[rev-vdW-DF2] Sn2S3Se (Cm, no. 8), neutral S-on-Se antisite (site 2 of 2), relative to the pure elements, supercell of 24 atoms: defect formation energy = -0.30 eV
[PBE] W2VN3 (Amm2, no. 38), neutral N monovacancy (next to 4 V and 2 W), relative to the pure elements, supercell of 30 atoms: defect formation energy = 1.60 eV
[r2SCAN+D4] YbTe (Fm-3m), (001) surface, 9.3 Å film (remark: 4f levels left out): calculated bandgap = 2.01 eV [measured: bulk YbTe (rock salt, Fm-3m): band gap 1.8 eV]
[LDA] Pt2STeSe2 (P3m1): V/N = 20.0 Å^3/atom
[revPBE] Zn2Ga3AlO8 (R-3m), neutral Al-on-Zn antisite, 28-atom cell, from the pure elements (remark: doubtful: it includes the strain energy of another functional's geometry): defect formation energy = -1.00 eV
[LDA] molybdenum diphosphide (C2/m, no. 12), (100) face, 7.4 Å thick: vacuum work function = 4.79 eV
[PBEsol+D3(BJ)] InAuSeTe (R3m, no. 160), Pb-on-In substitution, sublattice concentration 1/7 (remark: doubtful: it includes the strain energy of another functional's geometry): ΔE_sub = 0.02 eV
[PET-OMat-S+D3(BJ) (machine-learned potential)] Sb2STe2 (P3m1), neutral Te vacancy (site 2 of 6), 45-atom cell, from the pure elements (remark: doubtful: the cells may differ in a second way, such as a distortion that only some of them made, so their differences needn't come from the stated change): defect formation energy = 1.51 eV
[PBE] Sc2MgO4 (Fd-3m), neutral Mg vacancy, 28-atom cell, from the pure elements (remark: doubtful: it includes the strain energy of another functional's geometry): defect formation energy = 8.93 eV
[PBEsol] lithium metatitanate (C2/c, no. 15): max. Γ phonon freq. (computed cell) = 703.4 cm-1
[r2SCAN+rVV10] PtTiSe4 (P-3m1, no. 164): near-Fermi-level density of states (DOS, window half-width ≈ 0.4 eV) = 0.260 states/eV per atom
[PET-OMAD-S (machine-learned potential)] PdPtTe4 (P21/c, no. 14), (001) face, 13.3 Å thick: surface energy = 0.33 J m-2